monoclinic indium germanate | HSE | calculated least direct gap 3.91 eV; vs measured: band gap 4.43 eV